Calculated properties

Task: estimate the r2SCAN on HSE06 geometries result for Cd replacing Ga adjacent to Mn replacing Ga in wurtzite gallium(III) nitride [No. 186] (charge -1, spin 2, about Cs symmetry, nucleus: Ga with 4 N at 1.95 Å, 3.18 Å from the atom with the most spin, mean of 2 alike).
Answer: net spin on the atom (in its Voronoi cell) 0.005 electrons

Q: What does RPBE give for Co substituting for Ru at the coincidence interface of RuAl(110) with Si-terminated 3C-SiC(111) (area per solute 1.64 nm², supercell with 13:20 surface cells, rotation angle 16.1°, in-plane strains in SiC of 0.8% and -1.3%) (remark: the same calculation in r2SCAN missed its lab check; an idealized interface, with no sites tried inside the SiC)?
A: The Rice-Wang change in the work of separation per solute atom (negative if embrittling) (solute on the RuAl fracture surface) is 0.07 eV.

Q: What does r2SCAN on HSE06 geometries give for N replacing As adjacent to S replacing As in zinc-blende gallium(III) arsenide (charge 0, spin 1/2, about Cs symmetry, nucleus: As with 4 Ga at 2.44 to 2.55 Å, 2.55 Å from the atom with the most spin, mean of 2 alike) (remark: this charge is never the stable one; probably depends on the cell's size)?
A: The quadrupole coupling eQVzz/h of ⁷⁵As is 28.4 MHz and the net spin on the atom (in its Voronoi cell) is 0.049 electrons.

Task: estimate the DFT (r2SCAN) result for Cd_i diffusion in divanadium nitride (V2N) [No. 162].
Answer: Bader charge of Cd (in the lowest state) -0.85 e, magnetic moment of Cd (in the lowest state) 0 μB, relaxation volume (in the lowest state) 22.9 Å³ and shortest Cd-V distance (in the lowest state) 2.35 Å

Task: estimate the HISS result for interstitial H in amorphous In-W oxide (In:W = 14:1) (156-atom sample no. 2, Fermi level at the conduction band minimum, against ½H2) (remark: a learned potential made the glass; not checked against measurements).
Answer: formation energy at the most stable site (charge +1) -0.81 eV and formation energy at the most stable site (charge -1, counting only the hydride at -1) 0.17 eV

Task: estimate the DFT (r2SCAN) result for an O atom (bonded to 4 In; 3.50 Å from the defect) at an O vacancy (charge 0; the missing O was bonded to 3 In; nearest metals In at 1.6 Å, In at 1.7 Å, In at 2.0 Å and In at 3.8 Å) in amorphous In-Zn mixed oxide with a molar In-to-Zn ratio of 5:1 (remark: not checked against measurements; a learned potential made the glass; with the core hole its sign may differ).
Answer: initial-state O 1s binding-energy shift (relative to its element's mean in the defect-free film) -0.35 eV and initial-state O 1s binding-energy shift (relative to the same atom without the defect) -0.48 eV

Task: estimate the LAK ΔSCF on r2SCAN geometries result for an In atom (with a share of the trapped electrons; neighbours O at 2.06, 2.20, 2.25 and 2.38 Å; nearest metal In at 2.92 Å; 1.62 Å from the defect) at an O vacancy with one H 4.1 Å away (charge -1; as H on metal; the missing O was bonded to 3 In and 1 Ga; the metals nearest to the vacant site are In at 1.6 Å, In at 1.7 Å, In at 2.5 Å, In at 3.3 Å and In at 3.4 Å) in amorphous indium gallium zinc oxide with an atomic ratio of In:Ga:Zn = 4:1:1 (remark: not checked against measurements; a learned potential made the glass; it may ionize in a larger cell; metals trap two of the electrons, and in HSE06 such forms are almost never as stable as charge +1; without the cell's charged background, about 0.2 eV higher per unit of positive charge).
Answer: core-level In 3d binding-energy shift (relative to its element's mean in the defect-free film) -0.82 eV

Task: estimate the PBEsol on rescaled r2SCAN geometries result for the Mn-Ti pair (Mn on Cu's site and Ti on Cu's site) in Cu [Fm-3m] (108-site supercell) (remark: not checked against measurements; only an order of magnitude, with no vibrational entropy).
Answer: log10 of the equilibrium pairing constant (the pairs' concentration over the product of the lone atoms', all per host atom, in dilute solution at 100 °C) 2.0 and log10 of the equilibrium pairing constant (the pairs' concentration over the product of the lone atoms', all per host atom, in dilute solution at 400 °C) 1.8

Task: estimate the RPBE//rev-vdW-DF2 result for the reaction Sc(Me-amd)2* → Sc(Me-amd)* + Me-amd* on Sc/Si-terminated ScSi(010) (axes c < a < b) (Me-amd: N,N'-dimethylacetamidinate) (remark: the saddle has no imaginary mode on a rigid slab; the barrier may be too low, as DFT didn't follow the whole path; the saddle is mainly another motion than the bond's breaking).
Answer: activation barrier from the adsorbed reactant 2.55 eV

Task: estimate the hybrid DFT (HSE06) result for Ga on Hf's site next to W on Hf's site in HfZrO4 [Pc] (polar orthorhombic phase, Hf and Zr in alternate (001) planes, charge -1, spin 1, about C1 symmetry, nucleus: O with 1 Ga at 2.07 Å, 1 W at 2.17 Å and 2 Zr at 2.17 to 2.31 Å, 2.17 Å from the atom with the most spin).
Answer: principal ¹⁷O hyperfine value (smallest in size) 0.42 MHz, principal ¹⁷O hyperfine value (middle in size) 2.17 MHz, principal ¹⁷O hyperfine value (largest in size) -5.74 MHz and core-polarization part of the isotropic ¹⁷O hyperfine coupling 0.81 MHz

Q: What does HSE06 on r2SCAN geometries give for an In atom (bonded to 6 O; 3.01 Å from the defect) at interstitial H (charge +1; as a hydroxyl; nearest metals Ga at 2.5 Å, Ga at 2.5 Å, Zn at 2.9 Å, In at 3.0 Å and In at 4.0 Å) in amorphous indium gallium zinc oxide with an atomic ratio of In:Ga:Zn = 1:2:1 (remark: such values missed their lab check, which had only other elements; a learned potential made the glass; includes a lasting rearrangement of the glass)?
A: The quadrupole coupling C_Q of ¹¹⁵In is 229 MHz.

Task: estimate the DFT (LDA) result for tetragonal (P42/nmc) ZrO2 with Al on 12.5% of the cation sites and compensating vacancies on 3.12% of the O sites (clamped to the polar phase's (001) plane at -2% biaxial strain, in its own lowest orientation, one quasi-random Zr28Al4O62 cell) (remark: not checked against measurements; the tetragonal cell is distorted, and is tetragonal only on average).
Answer: shortest edge of the pseudocubic cell 4.884 Å, middle edge of the pseudocubic cell 5.066 Å and longest edge of the pseudocubic cell 5.129 Å

Task: estimate the optB88-vdW//rev-vdW-DF2 result for Si2Cl6* on Si-terminated tetragonal MoSi2(112) with I* preadsorbed at 4.8 nm⁻² (surface cell area 1.24 nm²) (remark: the same calculation in rev-vdW-DF2 missed its lab check on clean surfaces).
Answer: adsorption energy (negative if bound) -0.55 eV and change in adsorption energy from the clean surface (positive if weaker) 0.18 eV

Task: estimate the r2SCAN+rVV10 result for La in place of Hf at the 180° domain wall on (010) in polar orthorhombic (Pca21) HfO2 (with the tetragonal pattern reversed and the polar layers in register, which is locally Pbca, at +1% biaxial strain across the polar axis, charge -1, defect at (0, 0, 0) of the non-polar parent's cell, one defect per 53 Å² of wall, wall moving with oxygen crossing the cation plane) (remark: not checked against measurements; uncorrected for its images' field, which can attract the wall).
Answer: barrier for the wall to step through the defect (easier direction) 0.834 eV, barrier for the wall to step through the defect (harder direction) 0.916 eV, highest overall climb for the wall to pass the defect (easier direction) 0.965 eV and highest overall climb for the wall to pass the defect (harder direction) 1.055 eV

Task: estimate the B3LYP-D4/C-PCM result for the cleavage of the Al–O bond by aqueous OH⁻ in the AlF2(H2O)-OAl(OH)2(H2O) cluster model of Al2O3 (3 additional explicit water molecules, 1 M etchant, hydrolysis) (remark: this method missed its lab check; the metal has fewer neighbors than in many solids, so may react far more easily than its film; the metal may hold too few waters; ωB97M-V's barriers on metals are below measured ones; forms with a further bridge, which can be much lower, were left out).
Answer: Gibbs energy rise at 25 °C (between the two points that set ωB97M-V's barrier) 8.8 kJ/mol

Q: What does DFT (r2SCAN) give for Ge on C's site next to N on C's site in C [Fd-3m] (charge -1, Cs symmetry, atom: the defect's N, with 2 C and 1 Ge as neighbours)?
A: The single-atom (Einstein) wavenumber (stiffest axis, with all other atoms held) is 1151 cm-1, the single-atom (Einstein) wavenumber (middle axis, with all other atoms held) is 1091 cm-1 and the single-atom (Einstein) wavenumber (softest axis, with all other atoms held) is 594 cm-1.

Q: What does transition-state theory on ωB97M-V//r2SCAN+rVV10 give for the reaction O-Cu(acac)* + H2 → O-CuH* + Hacac (co-reactant's ligand exchange; following O-H* + Cu(acac)2 → O-Cu(acac)* + Hacac; the grafted Cu is bonded to one O of the surface) on hydroxylated (101) surface of α-cristobalite SiO2, 4.9 OH nm⁻², all single silanols (1.63 nm² surface cell) (remark: r2SCAN+rVV10 missed its lab check on barriers; the products lie above the transition state)?
A: The log10 of the rate of crossing the barrier in s⁻¹ (from the gas at 1 Torr, per free site, 100 °C) is -13.9, the log10 of the rate of crossing the barrier in s⁻¹ (from the gas at 1 Torr, per free site, 200 °C) is -10.3, the log10 of the rate of crossing the barrier in s⁻¹ (from the gas at 1 Torr, per free site, 300 °C) is -7.9 and the log10 of the rate of crossing the barrier in s⁻¹ (from the gas at 1 Torr, per free site, 400 °C) is -6.2.

Task: estimate the HSE06 on r2SCAN+rVV10 geometries result for Tb-doped antipolar orthorhombic Pbca HfO2 with 6.25% Tb on the cation sites and 1.56% charge-compensating O vacancies on the O sites (zero stress, one Hf30Tb2O63 special quasirandom structure (SQS)) (remark: not checked against measurements; 4f levels left out).
Answer: highest filled level relative to the polar Pca21 phase's (aligned at the anions) -0.12 eV and lowest empty level relative to the polar Pca21 phase's (aligned at the anions) 0.50 eV

Task: estimate the r2SCAN ΔSCF on r2SCAN+rVV10 geometries result for an O atom (in H2HfO2; bonded to H and Hf; one of 2 alike) of the adsorbed product of the step O-H* + O-Hf(OH)3* → (O)2Hf(OH)2* + H2O (earlier: HfCl4 binds at O-H and loses Cl as HCl, then H2O replaces the grafted group's Cl with OH, releasing HCl (three times)) on hydroxyl-covered (0001) face of alpha-Al2O3 bearing 15.3 bridged OH groups per square nanometre (surface coverage 0.73 nm⁻²) (remark: its lab check passed, but had no case like this; the product may have lower forms).
Answer: core-level O 1s binding-energy shift (relative to the substrate's own line) 1.39 eV and initial-state part of the O 1s shift (relative to the substrate's own line) 0.71 eV

Q: What does LAK on r2SCAN geometries give for an O atom (bonded to 3 Ga; 3.08 Å from the defect) at interstitial H (charge -1; as H on metal; nearest metals Ga at 1.7 Å, Ga at 1.9 Å, In at 3.3 Å, Ga at 3.4 Å and Ga at 3.4 Å) in amorphous In-Ga mixed oxide with a molar In-to-Ga ratio of 1:2 (remark: such values missed their lab check; a learned potential made the glass; usually not the lowest form at this charge)?
A: The quadrupole coupling C_Q of ¹⁷O is 5.02 MHz.

Task: estimate the DFT (PBEsol) result for the W surface vacancy on C11b WSi2(103) with Si/W termination (bulk-truncated surface) (remark: the same calculation in r2SCAN missed its lab check on pure metals' adatoms; a lower path may exist; may not be converged with the cell's size; uses lower magnetic states in which it wasn't relaxed; this ideal face wouldn't be stable in equilibrium).
Answer: migration barrier (along [010]) 2.95 eV

Q: What does HSE06 on r2SCAN+rVV10 geometries give for layered hexagonal (held flat) AlN with O on 6.25% of the anion sites and compensating vacancies on 2.08% of the cation sites (clamped to the wurtzite phase's (0001) plane at 0% biaxial strain, Al47N45O3 cell) (remark: not checked against measurements)?
A: The energy relative to the wurtzite film is 402.0 meV per formula unit.

Q: What does HSE06//r2SCAN+rVV10 give for the removal of one surface atom as SiF4(g) on HF/β-Si3N4(0001) (reconstructed, initially bare, HF coverage 4.7 nm⁻²) (1.50 nm² surface cell) (remark: not checked against measurements; a rebuilt layer, which a real surface needn't reach; an upper bound)?
A: The removal energy (at the easiest site found, with any ligands taken from the surface) is 8.83 eV.

Q: What does PBEsol+SOC + Landauer transport give for Cu solutes at the symmetric Σ11 (113)[1-10] tilt boundary in fcc Ir (occupying Ir lattice sites, 1.17 solutes per nm²) (remark: the same calculation in r2SCAN missed its lab check on pure metals' clean boundaries; may not be converged)?
A: The specific resistance added to the clean boundary's is 0.060 fΩ m², the specific resistance is 0.388 fΩ m², the mean electron reflection probability is 42.9 % and the Landauer conductance per area is 1.106 ×10¹⁵ S/m².